Calculated properties

r2SCAN predicts that PrFeGe3 [I4mm] has a shear modulus of 51 GPa and a Young's modulus of elasticity of 127 GPa.
r2SCAN gives the (110) surface of Cu2GaTe3 [Cc] a surface energy of 0.41 J m-2.